When HgNiF<sub>6</sub> (R-3, rhombohedral) is calculated with r2SCAN, the a-axis length is 4.985 Å and the c-axis lattice parameter is 13.98 Å.